Computed values

When tin replacing one host atom in the outermost plane of the tantalum (110) surface is calculated with rev-vdW-DF2, the vertical position of Sn above the clean surface's outermost atoms is 0.37 Å, the shift of Sn from its lattice site is 0.37 Å, the Sn–Ta nearest-neighbour distance is 3.00 Å, the Bader effective charge of Sn is -0.59 e and the maximum host-atom displacement is 0.12 Å.
We ran rev-vdW-DF2 on one Sn atom filling a monovacancy 3.9 Å beneath the Pd(100) surface and found that its vertical position of Sn above the clean surface's outermost atoms is -3.83 Å, its shift of Sn from its lattice site is 0.05 Å, its Sn–Pd nearest-neighbour distance is 2.77 Å, its Bader effective charge of Sn is 0.92 e and its maximum host-atom displacement is 0.09 Å.
We ran rev-vdW-DF2 on substitutional Sn at the Mo site 4.1 Å below the Si-terminated Mo₃Si(110) surface and found that its vertical position of Sn above the clean surface's outermost atoms is -4.04 Å, its shift of Sn from its lattice site is 0.07 Å, its Sn–Mo nearest-neighbour distance is 2.55 Å, its Sn–Si nearest-neighbour distance is 2.80 Å, its Bader effective charge of Sn is 0.12 e and its maximum host-atom displacement is 0.15 Å.
We ran rev-vdW-DF2 on substitutional Sn at a top-layer Al site of the Al-terminated RuAl(100) surface and found that its vertical position of Sn above the clean surface's outermost atoms is 0.68 Å, its shift of Sn from its lattice site is 0.68 Å, its Sn–Ru nearest-neighbour distance is 2.85 Å, its Sn–Al nearest-neighbour distance is 3.08 Å, its Bader effective charge of Sn is 0.08 e and its maximum host-atom displacement is 0.03 Å.
When one Sn atom filling a monovacancy 2.2 Å beneath the Ir(111) surface is calculated with rev-vdW-DF2, the vertical position of Sn above the clean surface's outermost atoms is -2.11 Å, the shift of Sn from its lattice site is 0.07 Å, the Sn–Ir nearest-neighbour distance is 2.75 Å, the Bader effective charge of Sn is 1.13 e and the maximum host-atom displacement is 0.11 Å.
We ran rev-vdW-DF2 on one Sn atom filling a single Si vacancy 2.5 Å beneath the Ni/Si-terminated (111) facet of NiSi (axes b < a < c) and found that its vertical position of Sn above the clean surface's outermost atoms is -2.30 Å, its shift of Sn from its lattice site is 0.19 Å, its Sn–Ni nearest-neighbour distance is 2.45 Å, its Sn–Si nearest-neighbour distance is 2.81 Å, its Bader effective charge of Sn is 0.56 e and its maximum host-atom displacement is 0.42 Å.
We ran rev-vdW-DF2 on one Sn atom replacing one Si atom 0.4 Å under the Si-terminated (101̄2) face of TaSi₂ and found that its vertical position of Sn above the clean surface's outermost atoms is 0.14 Å, its shift of Sn from its lattice site is 0.51 Å, its Sn–Si nearest-neighbour distance is 2.81 Å, its Sn–Ta nearest-neighbour distance is 2.94 Å, its Bader effective charge of Sn is -0.05 e and its maximum host-atom displacement is 0.06 Å.
We ran rev-vdW-DF2 on one Sn atom replacing one Al atom 5.3 Å under the Al-terminated (110) face of Al₃Ta and found that its vertical position of Sn above the clean surface's outermost atoms is -5.29 Å, its shift of Sn from its lattice site is 0.05 Å, its Sn–Al nearest-neighbour distance is 2.77 Å, its Sn–Ta nearest-neighbour distance is 2.89 Å, its Bader effective charge of Sn is -1.01 e and its maximum host-atom displacement is 0.13 Å.